According to r2SCAN on HSE06 geometries, a Hg atom occupying an In lattice site (Hg_In) in c-indium sesquioxide (charge 0, spin 1/2, on the In site with 6 O at a mean 2.19 Å, about C2 symmetry, nucleus: In with 6 O at 2.11 to 2.22 Å, 4.17 Å from the atom with the most spin, mean of 2 alike) (remark: the isotropic part lacks core polarization) has a ¹¹⁵In isotropic hyperfine constant of -25.1 MHz and a b(¹¹⁵In) (A∥ = a + 2b) of -0.49 MHz.